DFT results

When TaMoN(11-20) in R3m, no. 160 (thickness t = 7.4 Å) is calculated with DFT (PBEsol), the surface energy γ is 2.96 J m⁻². When ZrTi2C3(100) in I4/mmm, no. 139 (thickness t = 9.4 Å) is calculated with r2SCAN meta-GGA, the surface energy γ is 3.41 J m⁻². When the (11-20) surface of FrICl2 in R-3m (9.5 Å film) is calculated with SG4, the surface energy γ is 0.05 J m⁻². We ran r2SCAN meta-GGA on MgFeIr2(110) in Fm-3m, no. 225 (thickness t = 8.5 Å) (remark: doubtful) and found that its surface energy γ is 2.22 J m⁻². When the (100) surface of Nb2CN in Imm2 (7.4 Å film) is calculated with r2SCAN meta-GGA, the surface energy γ is 2.87 J m⁻². We ran HSEsol on Mg3La3Pt2Pd(10-10) in P-62m, no. 189 (thickness t = 13.2 Å) (remark: doubtful: it includes the strain energy of another functional's geometry) and found that its surface energy γ is 1.11 J m⁻². When the (111) surface of L12 Pt3In in Pm-3m (4.6 Å film) is calculated with TM (remark: doubtful: it includes the strain energy of another functional's geometry), the surface energy γ is 1.84 J m⁻². When TiMoTaC3(010) in C2/m, no. 12 (thickness t = 13.9 Å) is calculated with MACE-MPA-0 (machine-learned potential), the surface energy γ is 2.97 J m⁻². When MgIr2Zn6(11-20) in R-3m, no. 166 (thickness t = 14.6 Å) is calculated with DFT (PBEsol), the surface energy γ is 1.24 J m⁻². When Zr4Co(010) in Ibam, no. 72 (thickness t = 18.9 Å) is calculated with DFT (PBEsol), the surface energy γ is 1.58 J m⁻². We ran r2SCAN meta-GGA on the (101) surface of Ti2Co2Cu in P4/mbm (10.5 Å film) and found that its surface energy γ is 2.22 J m⁻². When InBiO2(11-20) in R-3m, no. 166 (thickness t = 8.4 Å) is calculated with DFT (PBEsol), the surface energy γ is 0.92 J m⁻².